Formula, Symmetry, System, Functional, Remark, Electron affinity (EA) [eV]
MnCr2O8, "P-3, #147", "2D sheet, 1 monolayer", LDA, -, 7.33
Cd2SnSiAs4, "I-4, #82", "(100)-oriented surface, thickness t = 9.0 Å", r2SCAN, -, 4.17
ZrBrCl, -, "Se substituting for Cl in a sheet, 25% Se", HISS, doubtful, 4.29
SiSbSe3, -, "neutral selenium on the silicon site (Se(Si)) in a sheet, 30-atom simulation cell", LDA, doubtful, 4.50